DFT results

formula & space group & theory & DOS within ~0.2 eV of E$_F$ [states/eV per atom] \\
\hline
Mg$_2$Pb & P$\bar{3}$m1, #164 & PBEsol & 0.344 \\
ZrVN2 & P-6m2 & r²SCAN+rVV10 & 0.476 \\